With SCAN, we obtain for MnGa2Al6 (P-6) (remark: doubtful: it includes the strain energy of another functional's geometry) an energy relative to the P-62m ordering with 0% unlike pairs of 63.94 meV atom⁻¹.